| crystal | case | theory | remark | result |
|---|---|---|---|---|
| H interstitial in low-density amorphous InGaZnO4 (4.75 g/cm³) | simulation cell of 168 atoms, sample ID 6 | HISS | a learned potential made the glass; the activation energy is too high, to judge by measurements | Em (long-range, from the deepest site), q = +1 1.64 eV |
| wurtzite-type AlN(0001) layer contacted on both sides by grounded NiAl(110) electrodes | 8-cation-layer film, NiAl electrodes (CsCl structure) strained to the film's lattice, monodomain, sharp interfaces | r2SCAN+rVV10 | the same calculation in HSE06 missed its lab check; the electrode is strained by up to 6.0% | electron barrier height for polarization directed away from the interface 2.31 eV; electron barrier height for polarization directed toward the interface 2.78 eV; p-type Schottky barrier with polarisation pointing away from the interface 2.64 eV; hole barrier height for polarization directed toward the interface 2.16 eV |
| amorphous SiO2 with a surface Si-CH3 density of 4.1 nm⁻² | F atom (in C5H2F6O2; bonded to C; one of 6 alike) of reacted hexafluoroacetylacetone (enol) (turned into C6H5F6O2 (with CH3 from the slab, on Si)), at a coverage of 0.69/nm² | PBEsol ΔSCF on r2SCAN+rVV10 geometries | its lab check passed, but had no case like this; one small patch, and a learned potential made the glass; other products may be lower | F 1s binding energy (referenced to the vacuum level of the adsorbate-free surface, calibrated to one measured line) 693.06 eV |
| gaseous GaCl2(NEt2) | name: dichloro(diethylamido)gallium | r2SCAN-D4//ωB97X-D3(BJ) | this method's mean absolute error is over its lab check's limit | VIE 8.33 eV |